{"formula": "first intermediate in the aqueous cleavage of the Si-H bond of SiH(SiH3)(OH)-H (a cluster model of silicon) by OH⁻", "case": "3 further explicit waters, etchant at 1 mol/L, associative path; at this point: adduct", "xc": "B3LYP-D4/C-PCM", "silicon–hydrogen separation along the bond to the leaving group [angstrom]": 1.489}
{"formula": "germanium", "case": "P_Ge-V_Ge, total spin moment of 0 μB in the -1 charge state and 1 μB in the -2 charge state", "xc": "DFT-HSE06", "remark": "the spin is unsure; depends on the cell's size; such barriers missed their lab check, and real ones can be far lower", "classical electron-capture energy barrier from the crossing of the configuration-coordinate curves, initial charge -1 [eV]": 0.18, "electron capture barrier from Marcus theory (initial charge state -1) [eV]": 0.32}
{"formula": "Si0.5Ge0.5(100)-(2×1), with one H on each dimer atom, then modified (added HF: 1.6 per nm²)", "case": "recoil ejection of H from the surface, kick along the outward normal to the H atom, which has 1 H-Ge bond to the surface and is outermost, 1.22 nm² cell at 0 K, one trajectory after a recoil of 3.326 eV", "xc": "r2SCAN molecular dynamics", "maximum force opposing ejection of the H atom [eV/Å]": 2.66, "height gained by the hydrogen atom at the force maximum [angstrom]": 0.53, "emission angle with respect to the normal at the moment the hydrogen escapes the surface [deg]": 27, "parallel kinetic energy E∥ of H on clearing the surface [eV]": 0.04, "Ek(slab) when the H gets clear of the surface [eV]": 0.02, "maximum slab-atom displacement d_max as the H clears the surface [angstrom]": 0.03}
{"formula": "4H-carborundum", "case": "P_Si-Ti_Si, lowest-energy structure taken separately for each charge", "xc": "DFT-HSE06", "remark": "not checked against measurements", "lowest principal value of the elastic dipole tensor for q = +1, EF = E_VBM (positive = expansive) [eV]": -3.1, "P2 (principal elastic dipole components ordered P1 ≤ P2 ≤ P3, positive = expansive), q = +1, EF = E_VBM [eV]": 5.3, "highest principal component of the elastic dipole tensor, P_max (charge state +1, Fermi level at the valence band maximum, positive for expansion of the host) [eV]": 8.5}
{"formula": "amorphous In-Ga-Zn oxide (In:Ga:Zn = 1:3:6)", "case": "Ga atom (bonded to 4 O; 3.44 Å from the defect) at an O vacancy (charge 0; the missing O was bonded to 1 Ga and 3 Zn; nearest metals Ga at 1.6 Å, Zn at 1.6 Å, Zn at 2.1 Å, Zn at 2.4 Å and Ga at 3.4 Å)", "xc": "DFT-r2SCAN", "remark": "such values missed their lab check; a learned potential made the glass", "⁷¹Ga NMR quadrupolar coupling parameter C_Q [MHz]": 8.8, "electric field gradient asymmetry parameter": 0.56}
{"formula": "amorphous oxide with a metal composition of In:Ga:Zn = 2:1:3", "case": "H atom (neighbours In at 1.97 Å (which has 5 O), In at 2.04 Å (5 O); nearest O at 2.52 and 2.69 Å) at an O vacancy holding one H (charge +1; as H on metal; the missing O was bonded to 4 In; nearest metals In at 2.1 Å, In at 2.2 Å, In at 2.4 Å, In at 2.7 Å and Zn at 3.0 Å)", "xc": "DFT-r2SCAN", "remark": "such values missed their lab check, which had only other elements; a learned potential made the glass", "nuclear quadrupole coupling constant C_Q of ²H [MHz]": 0.037, "electric field gradient asymmetry parameter": 0.35}
{"formula": "trimethylsilylated α-cristobalite SiO2(101) (2.4 OSiMe3/nm², 2.4 OH/nm²)", "case": "C atom (in a molecule with no bond to the surface; bonded to 3 H and C; one of 6 alike) of intact adsorbed W(NtBu)2(NMe2)2, coverage 0.61 × 10¹⁴ cm⁻²", "xc": "r2SCAN on r2SCAN+rVV10 geometries", "remark": "one of several forms of this termination", "atoms-in-molecules (AIM) charge on C in the ground state [e]": 0.01, "Bader charge of C with the core hole (hole charge included) [e]": -1.08, "core-hole-induced increase in the adsorbate's Bader electron count (overestimates CT)": 0.04, "range (max − min) of C 1s shifts over like atoms in the initial-state approximation [eV]": 0.25}
{"formula": "Mo", "sg": "Im-3m", "case": "W-H pair (W on Mo's site and interstitial H), 108-site supercell", "xc": "PBEsol on rescaled r2SCAN geometries", "remark": "not checked against measurements", "Eb of the most stable configuration found (Eb > 0 for attraction) [eV]": 0.001}
{"formula": "aqueous conversion of [Pb(C3H2O4)(OH)(H2O)2]⁻ (distorted seesaw, singlet, ligand bound by 1 carboxyl O) to [Pb(C3H2O4)(OH)(H2O)]⁻ (trigonal pyramidal, singlet, ligand bound by 1 carboxyl O)", "case": "balanced by liquid water; ligand, in any protonation state: malonate", "xc": "PBE0-D3(BJ)/SMD//B3LYP-D4 with no outer waters", "remark": "not checked against measurements", "standard ΔG at 25 °C [kJ mol⁻¹]": -0.8}
{"formula": "breaking of the Ga-P bond in a cluster model of GaP, GaCl2(H2O)-PH2, on reaction with HF in the aqueous phase", "case": "3 addl. explicit H2O, 1 M etchant, alt. path (not lowest found), ligand association at the metal first", "xc": "r2SCAN-D4/SMD//B3LYP-D4", "remark": "this method missed its lab check; the metal has fewer neighbors than in many solids, so may react far more easily than its film; the metal may hold too few waters; ωB97M-V's barriers on metals are below measured ones", "Gibbs free energy barrier at 25 °C (largest rise from the reactants or any preceding minimum) [kJ mol⁻¹]": 35.4}
{"formula": "an extra W atom in amorphous Si2N2O", "case": "mean over cells' lowest sites", "xc": "PBEsol on r2SCAN geometries", "remark": "not checked against measurements; a learned potential made the glass; the guest binds to a flaw of the glass in some cells; this method may prefer other sites; inside a band", "(3+/2+) triple donor level above the valence band [eV]": -0.23}
{"formula": "otherwise clean Si0.25Ge0.75(001)-2×1", "case": "band of the Si-H stretch of SiH bonded to two Ge and Si (one mode per cell) at the reacting site before the step Cl* + H* → HCl(g) (at neighbouring atoms of two dimers in one row (Si-Cl and Si-H)), 2.5 nm² supercell", "xc": "rev-vdW-DF2", "remark": "not checked against measurements", "IR intensity per cell from the dynamic dipole normal to the surface [km/mol]": 12}
{"formula": "lone hafnium adatom on suspended monolayer 1H-MoTe2 with one oxygen dopant replacing an Te atom of the upper face", "xc": "r2SCAN+rVV10", "remark": "not checked against measurements; the top is a crossing of two electronic states; the atom pulls one of the sheet's from its place; from below, a trap on the path costs more to leave; assumes that the spin changes freely", "ΔE‡ for downward passage through the sheet, relative to the landing site on the upper face [eV]": 4.10, "permeation barrier through the sheet from the lower side, relative to the adsorption site where the atom lands [eV]": 0.28}
{"formula": "alpha-quartz GeO2", "sg": "P3121", "case": "interstitial Cr, in the lowest form on its migration path", "xc": "DFT-r2SCAN", "remark": "a rival form or path lies close; the supercell may bias an open shell's anisotropy; not checked against measurements", "lowest principal value of the elastic dipole tensor for q = +3, EF = E_VBM (positive = expansive) [eV]": -2.6, "P2 (principal elastic dipole components ordered P1 ≤ P2 ≤ P3, positive = expansive), q = +3, EF = E_VBM [eV]": 0.1, "highest principal component of the elastic dipole tensor, P_max (charge state +3, Fermi level at the valence band maximum, positive for expansion of the host) [eV]": 2.1}
{"formula": "Al on Hf's site near the interface of amorphous HfO2 on amorphous Al2O3", "case": "5.5 Å into the amorphous HfO2 from interface 2, at a site bonded to 6 O", "xc": "DFT-HSE06", "remark": "one site in one model; a metastable level; the glass itself may hold the carrier; this method missed its lab check; includes rebonding", "vertical charge transition level above the VBM of amorphous HfO2 (charge 0 → -1) [eV]": 2.43, "reorganization energy in the final charge state, q = 0 → -1 [eV]": 1.61, "mass-weighted structural difference between the equilibrium geometries in charge states 0 and -1 [amu^½ Å]": 8.7}
{"formula": "ordered Hf0.5Zr0.5O2", "sg": "Pc, No. 7", "case": "La_Zr-Si_Hf, polar orthorhombic phase, Hf and Zr in alternate (001) planes, charge 0, spin 1/2, about C1 symmetry, nucleus: Si with 4 O at 1.66 to 1.70 Å, part of the defect, 2.81 Å from the atom with the most spin", "xc": "PBEsol on HSE06 geometries", "remark": "a lower, rearranged state exists; the isotropic part lacks core polarization", "isotropic hyperfine constant a(²⁹Si) [MHz]": 2.54, "²⁹Si dipolar hyperfine coupling T (A∥ = a_iso + 2T) [MHz]": -0.41}